Computed values

Q: What does TPSS give for Cs4Br2IClF4 in Amm2, no. 38 (remark: doubtful: it includes the strain energy of another functional's geometry)?
A: The mixing energy relative to Cs2BrClF2 and Cs2BrIF2 in the I4mm structure is 6.681 meV/atom.